DFT results

AM05 predicts that rhombohedral CaSrS$_{2}$ (space group R$\bar{3}$m, #166) has a lowest optical phonon frequency at Γ (imaginary shown as negative) of 130.8 cm⁻¹.
DFT-r2SCAN gives orthorhombic Mg$_{2}$PSb$_{3}$ (space group Cmc2$_{1}$, #36) a lowest optical phonon frequency at Γ (imaginary shown as negative) of 25.20 cm⁻¹.
PET-OMAD-S (machine-learned potential) predicts that cubic Ni$_{5}$Sc (space group F$\bar{4}$3m, #216) (+0.8% biaxial strain in the (111) plane) has a lowest optical phonon frequency at Γ (imaginary shown as negative) of 98.75 cm⁻¹.
DFT-PBEsol gives L10 FePt (space group P4/mmm) (+2% uniaxial strain along [100]) a lowest optical phonon frequency at Γ (imaginary shown as negative) of 165.9 cm⁻¹.
r2SCAN+D3(BJ) gives rhombohedral Y$_{3}$N$_{2}$ (space group R$\bar{3}$m, #166) a lowest optical phonon frequency at Γ (imaginary shown as negative) of 91.43 cm⁻¹.
DFT-r2SCAN gives tetragonal Cu2CdTiS4 (space group #121) ([100] axis strained uniaxially by -1.5%) a lowest optical phonon frequency at Γ (imaginary shown as negative) of 60.94 cm⁻¹.
DFT-PBEsol predicts that tetragonal InCuSe$_{2}$ (space group P$\bar{4}$m2, #115) (-3% biaxial strain in the (001) plane) has a lowest optical phonon frequency at Γ (imaginary shown as negative) of 50.44 cm⁻¹, a κ$_{l}$,avg (300 K) of 7.642 W/(m·K), a 300 K lattice thermal conductivity (LTC) transverse to the c axis of 7.811 W/(m·K), a c-axis lattice thermal conductivity at 300 K of 7.304 W/(m·K) and an average κ$_{L}$ at 300 K (isotopically pure) of 7.732 W/(m·K). Experiment gives unstrained InCuSe2 (I-42d) a thermal conductivity of 3.7 W/(m K) (298 K). Experiment gives unstrained InCuSe2 (chalcopyrite, I-42d) a thermal conductivity of 0.086 W/(cm K), or 8.6 W/(m K).
DFT-HSE06 gives tetragonal W$_{3}$Hf (space group P4/mmm, #123) a lowest optical phonon frequency at Γ (imaginary shown as negative) of 133.4 cm⁻¹.
PET-OMat-S (machine-learned potential) gives trigonal Rh$_{9}$Ta$_{2}$Zr (space group P$\bar{3}$m1, #164) (+2% uniaxial strain along [11-20]) a lowest optical phonon frequency at Γ (imaginary shown as negative) of 87.78 cm⁻¹.
DFT (LDA) predicts that hexagonal ZnKP (space group P6$_{3}$/mmc, #194) has a lowest optical phonon frequency at Γ (imaginary shown as negative) of 61.81 cm⁻¹.
SevenNet-0 (machine-learned potential) gives monoclinic TaBiCaBaO$_{6}$ (space group Cm, #8) a lowest optical phonon frequency at Γ (imaginary shown as negative) of -63.23 cm⁻¹.
DFT-PBEsol predicts that trigonal Ca$_{3}$S$_{2}$Se (space group P$\bar{3}$m1, #164) has a lowest optical phonon frequency at Γ (imaginary shown as negative) of 111.3 cm⁻¹, a mean clamped-ion dielectric constant of 5.442, a direction-averaged n(0) of 2.333 and a refractive index difference n$_{e}$ − n$_{o}$ of -0.006.
DFT-PBEsol gives tetragonal AlAgSe$_{2}$ (space group P$\bar{4}$m2, #115) (-1.5% biaxial strain in the (001) plane) a lowest optical phonon frequency at Γ (imaginary shown as negative) of 43.44 cm⁻¹, a κ$_{l}$,avg (300 K) of 1.480 W/(m·K), a 300 K lattice thermal conductivity (LTC) transverse to the c axis of 1.707 W/(m·K), a c-axis lattice thermal conductivity at 300 K of 1.028 W/(m·K) and an average κ$_{L}$ at 300 K (isotopically pure) of 1.487 W/(m·K).
DFT-HSE06 gives HfNb5 (space group Cmmm) a lowest optical phonon frequency at Γ (imaginary shown as negative) of 78.59 cm⁻¹.
DFT (LDA) predicts that tetragonal BiCsF$_{4}$ (space group P4/mmm, #123) has a lowest optical phonon frequency at Γ (imaginary shown as negative) of 65.52 cm⁻¹.
DFT-r2SCAN predicts that monoclinic Ga$_{2}$Na$_{2}$OSe$_{3}$ (space group C2, #5) has a lowest optical phonon frequency at Γ (imaginary shown as negative) of 64.42 cm⁻¹.